MnCuAl2 [I4/mmm], double counting: fixed, bands: pbesol, kelvin: 600 | PBEsol+DMFT at 600 K with a fixed double counting, paramagnetic | DMFT bandgap Eg in the PM phase: 0.0 eV | max. long-lived local moment mz (DMFT, PM phase): 2.14 μB | maximum instantaneous local moment along a single axis (DMFT): 2.66 μB
Ag2GeMgS4 [I-4, #82] | r2SCAN+rVV10 | net magnetic moment μ: 0.00 Bohr magnetons per atom
Ca3O6Ru [P2_1/c, #14], (111) surface plane | r2SCAN | surface energy γ: 0.93 J m⁻²
GaNaTe2 [R-3m, #166] | r2SCAN+rVV10 | atomic volume: 27.1 Å³ per atom